DFT results

Q: What does r²SCAN give for substitutional Sb on the Te site (Sb_Te) in orthorhombic BaH2TeO2F4 in Pmn21 (1-in-4 replacement)?
A: The substitution energy is -0.2 eV.

Task: estimate the r²SCAN result for substitutional In on the Si site (In_Si) (site 4 of 7) in trigonal GeSi7C7Sn in P3m1 (1-in-21 replacement).
Answer: substitution energy 0.0 eV

Task: estimate the GGA-PBEsol result for substitutional Cu on the Mo site (Cu_Mo) (site 1 of 2) in trigonal MoN (molybdenum mononitride) in P31c (1-in-16 replacement).
Answer: substitution energy 2.5 eV

Task: estimate the HSE result for substitutional Si on the P site (Si_P) (site 2 of 2) in rhombohedral B2PSb in R3m (1-in-18 replacement) (remark: doubtful: it includes the strain energy of another functional's geometry).
Answer: substitution energy 0.8 eV

Q: What does GAM give for Sb substituting for P in wurtzite BP in P63mc (1 in 36)?
A: The substitution energy is 2.6 eV.

Task: estimate the r²SCAN result for substitutional Re on the W site (Re_W) in rhombohedral TiW3 in R-3m (1-in-24 replacement).
Answer: substitution energy -0.6 eV

Q: What does LDA give for substitutional Bi on the Se site (Bi_Se) (site 3 of 7) in rhombohedral Cd5Zn2Se7 in R3m (1-in-21 replacement) (remark: doubtful: it includes the strain energy of another functional's geometry)?
A: The substitution energy is 2.4 eV.

Q: What does vdW-DF3-opt2 give for substitutional I on the Te site (I_Te) in trigonal HfTaSe3Te in P3m1 (1-in-4 replacement) (remark: doubtful: it includes the strain energy of another functional's geometry)?
A: The substitution energy is -0.7 eV.

Q: What does HSE give for substitutional In on the Mg site (In_Mg) in tetragonal ordered Mg0.5Zn0.5S in P-4m2 (1-in-8 replacement) (remark: doubtful: it includes the strain energy of another functional's geometry)?
A: The substitution energy is 3.2 eV.

Q: What does LDA give for substitutional F on the O site (F_O) (site 4 of 8) in monoclinic Ca3LaTi4O12 in Pm (1-in-24 replacement) (remark: doubtful: it includes the strain energy of another functional's geometry)?
A: The substitution energy is 0.4 eV.

Task: estimate the r2SCAN+D3(BJ)-ATM result for substitutional Te on the P site (Te_P) (4-fold site) in tetragonal Sr2Pd4P3 in I-4m2 (1-in-15 replacement).
Answer: substitution energy 0.5 eV

Task: estimate the r²SCAN result for substitutional Cd on the Ta site (Cd_Ta) (3-fold site) in Ta3AlC2 MAX phase (1-in-24 replacement).
Answer: substitution energy 3.7 eV